Computed values

At the HISS level, Mn_Ge in Ge2Hf3 (P4/mbm, No. 127) (1-in-12 replacement) (remark: doubtful) shows a net spin magnetization integrated over the cell of 3.099 μB.

At the r2SCAN+rVV10 level, F_O (4-fold site) in O6RbScSe2 (P63mc, No. 186) (1-in-24 replacement) shows a net spin magnetization integrated over the cell of 1 μB and a maximum local spin moment of 0.192 μB.

According to LDA, Bi_Hf in orthorhombic HfO3Sr (Pnma, No. 62) (1-in-8 replacement) (remark: doubtful) has a net spin magnetization integrated over the cell of 0.000 μB and a maximum local spin moment of 0.000 μB.

At the r2SCAN level, Ta_Zn (site 3 of 3) in 6H-SZn (P63mc, No. 186) (1-in-18 replacement) (remark: doubtful: the moment doesn't fit the electron count, so bands are partly filled on this k-mesh) shows a net spin magnetization integrated over the cell of 1.5 μB and a maximum local spin moment of 0.916 μB.

According to r2SCAN, neutral V_S (5-fold site) in La4MnOS6 (P63mc, No. 186) (24-atom supercell) (remark: not the ground state; doubtful: the run may have ended in a false, metastable or unconverged electronic or spin state) has a net spin magnetization integrated over the cell of 8 μB and a maximum local spin moment of 4.158 μB.

At the TM level, P_Se (5-fold site) in BaSe3 (Cmcm, No. 63) (1-in-24 replacement) shows a net spin magnetization integrated over the cell of 1 μB and a maximum local spin moment of 0.250 μB.

According to PBEsol, a neutral Al vacancy (site 1 of 3) in InGa4Al3N8 (P3m1) (48-atom cell) (remark: doubtful: the moment doesn't fit the electron count, so bands are partly filled on this k-mesh) has a net spin magnetization integrated over the cell of 2.761 μB and a maximum local spin moment of 0.432 μB.

At the PBEsol level, Ga_Ge (site 3 of 4) in a sheet of Ge4SSe3 (1-in-16 replacement) (remark: doubtful) shows a net spin magnetization integrated over the cell of 0.500 μB and a maximum local spin moment of 0.109 μB.

According to PBEsol, In substituting for Zn (site 4 of 6) in AgZn3GaS5 (P1) (1 in 12) (remark: doubtful: the moment doesn't fit the electron count, so bands are partly filled on this k-mesh) has a net spin magnetization integrated over the cell of 0.889 μB and a maximum local spin moment of 0.191 μB.

According to PBEsol, a neutral V vacancy in Mg2VO3 (Immm) (48-atom cell) (remark: doubtful: the moment doesn't fit the electron count, so bands are partly filled on this k-mesh) has a net spin magnetization integrated over the cell of 1.74 μB and a maximum local spin moment of 2.040 μB.

According to PBEsol, Br_O (next to 2 Al and 1 V) in AlO4V (Pnc2, No. 30) (1-in-16 replacement) has a net spin magnetization integrated over the cell of 1 μB.

At the PBEsol level, Se substituting for Li in ferroelectric LiTaO3 (R3c) (1 in 8) shows a net spin magnetization integrated over the cell of 1 μB and a maximum local spin moment of 0.336 μB.

At the r2SCAN level, Fe substituting for Co in CoHfF6 (Fm-3m) (1 in 4) shows a net spin magnetization integrated over the cell of 13 μB and a maximum local spin moment of 3.857 μB.

According to r2SCAN+rVV10, Au_Mg in CaIrO3-type GeMgO3 (1-in-6 replacement) has a net spin magnetization integrated over the cell of 1 μB and a maximum local spin moment of 0.526 μB.

According to PBEsol, Hg_Na in CsKNa2Te2 (C2/m, No. 12) (1-in-8 replacement) (remark: doubtful: the moment doesn't fit the electron count, so bands are partly filled on this k-mesh) has a net spin magnetization integrated over the cell of 0.554 μB and a maximum local spin moment of 0.098 μB.

At the MS-B86bl level, Mo_Ta in AlMg4O8Ta (F-43m, No. 216) (1-in-4 replacement) shows a net spin magnetization integrated over the cell of 0.998 μB and a maximum local spin moment of 0.797 μB.

According to r2SCAN+D3(BJ), Cd_Al (site 2 of 2) in Al3GaN4 (P-4m2, No. 115) (1-in-24 replacement) has a net spin magnetization integrated over the cell of 1 μB and a maximum local spin moment of 0.166 μB.

At the PBEsol level, a neutral F interstitial in SrTiF5 (C2/c) (28-atom cell) shows a net spin magnetization integrated over the cell of 3 μB and a maximum local spin moment of 0.709 μB.

According to PBEsol, O substituting for F in Rb2CaZnF6 (Fm-3m) (1 in 24) has a net spin magnetization integrated over the cell of 1 μB and a maximum local spin moment of 0.776 μB.

At the r2SCAN level, Ag_Mg in MgO (1-in-16 replacement) shows a net spin magnetization integrated over the cell of 0.999 μB and a maximum local spin moment of 0.434 μB.

According to r2SCAN+rVV10, Cu substituting for Sn in 1T-SnSe2 (P-3m1) (1 in 9) has a net spin magnetization integrated over the cell of 1 μB and a maximum local spin moment of 0.255 μB.

At the r2SCAN+rVV10 level, As_Ge in L12 Fe3Ge (1-in-8 replacement) (remark: doubtful) shows a net spin magnetization integrated over the cell of 62.85 μB.

At the r2SCAN+D3(BJ) level, P_Se (site 3 of 7) in Al3Ga5SSe7 (P3m1, No. 156) (3.57% P substitution) shows a net spin magnetization integrated over the cell of 1 μB and a maximum local spin moment of 0.286 μB.

According to N12, Nb_Mo in Mo2O10TiV (P4, No. 75) (1-in-4 replacement) has a net spin magnetization integrated over the cell of 1.001 μB and a maximum local spin moment of 0.410 μB.

According to r2SCAN+D3(BJ), a neutral Cd vacancy (site 1 of 2) in CdZn3O4 (Pm) (32-atom cell) (remark: doubtful: the moment doesn't fit the electron count, so bands are partly filled on this k-mesh) has a net spin magnetization integrated over the cell of 1.748 μB and a maximum local spin moment of 0.433 μB.

According to HSE03, In_Se (site 1 of 2) in S2Se (P1, No. 1) (1-in-12 replacement) (remark: doubtful) has a net spin magnetization integrated over the cell of 1 μB.

At the LAK level, Ca substituting for Mo in wolframite-type NiMoO4 (P2/c) (25% Ca) (remark: not the ground state) shows a net spin magnetization integrated over the cell of 4 μB and a maximum local spin moment of 1.030 μB.

At the r2SCAN+rVV10 level, Mo_Sn in Cu2S4SnZn (I-4, No. 82) (1-in-5 replacement) shows a net spin magnetization integrated over the cell of 2 μB and a maximum local spin moment of 1.298 μB.

According to r2SCAN, Mo_Re in F6NaRe (Fm-3m, No. 225) (1-in-4 replacement) has a net spin magnetization integrated over the cell of 7 μB.

At the r2SCAN level, H_O (site 1 of 4) in Mg2O4Si (Cmc21, No. 36) (1-in-24 replacement) shows a net spin magnetization integrated over the cell of 1 μB and a maximum local spin moment of 0.087 μB.

At the PBEsol level, Ta_Ge in cristobalite-like GeSe2 (I-42d, No. 122) (1-in-10 replacement) shows a net spin magnetization integrated over the cell of 1 μB and a maximum local spin moment of 0.383 μB.

At the r2SCAN+rVV10 level, neutral V_Co in CoNi2Rb2S4 (Fmmm, No. 69) (36-atom supercell) shows a net spin magnetization integrated over the cell of 5 μB and a maximum local spin moment of 1.472 μB.